Simulation summary

Crystal & Symmetry & System & Method & Remark & Vertical emission energy if radiative (hole capture at charge 0) [eV] \\
\hline
monoclinic HfO2 & #14 & C–Sn defect pair (C_O–Sn_Hf), O sublattice position coordinated by 3 Hf atoms, mean separation 2.08 Å, total spin magnetization 1 μB (charge state +1), 2 μB (charge state 0) & DD-r2SCAN & one charge is never the lowest (negative U); the spin is unsure; the host also self-traps holes; such values missed their lab check & 0.98 \\